When V$_3$Sb$_2$S$_6$ (P6$_3$/mcm) is calculated with r2SCAN, the maximum integrated spin magnetization within an atomic sphere is 0.82 μB. We ran r2SCAN on RuCo$_5$Sc$_6$ (Immm) and found that its maximum integrated spin magnetization within an atomic sphere is 1.20 μB. We ran r²SCAN+U on VMnFrF$_6$ (Imma) and found that its maximum integrated spin magnetization within an atomic sphere is 4.21 μB, its average spin splitting within 1 eV below the valence band maximum is 0.056 eV, its mean spin-splitting energy over the first 1 eV of the unoccupied bands is 0.011 eV and its energy of the most stable non-altermagnetic spin configuration with respect to the most stable altermagnetic one is -0.1 meV per magnetic atom. We ran r2SCAN on NbFeRbSe$_3$ (P2$_1$/m) and found that its maximum integrated spin magnetization within an atomic sphere is 2.91 μB. When KCoTiSe3 (P21/m) is calculated with r2SCAN, the maximum integrated spin magnetization within an atomic sphere is 1.84 μB. When VSnSrO$_5$ (C2/c) is calculated with r²SCAN+U, the maximum integrated spin magnetization within an atomic sphere is 0.72 μB. When CePdHg (P-62m) is calculated with r2SCAN, the maximum integrated spin magnetization within an atomic sphere is 0.96 μB. When HfTiF6 (R-3m) is calculated with r²SCAN+U, the maximum integrated spin magnetization within an atomic sphere is 1.41 μB. When Cu$_3$KCl$_6$ (C2/m) is calculated with r²SCAN+U, the maximum integrated spin magnetization within an atomic sphere is 0.42 μB. When Chevrel-phase Mo$_6$EuSe$_8$ is calculated with r2SCAN, the maximum integrated spin magnetization within an atomic sphere is 6.74 μB. We ran r2SCAN on ZrPu$_2$NiS$_5$ (Cmc2$_1$) and found that its maximum integrated spin magnetization within an atomic sphere is 4.78 μB, its average spin splitting within 1 eV below the valence band maximum is 0.008 eV, its mean spin-splitting energy over the first 1 eV of the unoccupied bands is 0.006 eV and its maximum spin polarisation of the current is 11 %. When MnW$_7$ (R-3m) is calculated with r2SCAN, the maximum integrated spin magnetization within an atomic sphere is 3.02 μB.